bare Al(111), surface Al atom (bonded to 7 Al, and to O of the adsorbate; 0.3 Å above the adsorbate-free surface's top heavy atom) beside intact adsorbed MoO2Cl2, coverage 0.91 per nm²; r²SCAN+rVV10 (remark: partly dissociated, with a bond stretched by over 18%; at best metastable, as a reacted form is lower); smallest bonded Al–Al distance 2.75 Å; longest Al-Al bond distance 3.01 Å; surface–adsorbate Al–O bond length 1.79 Å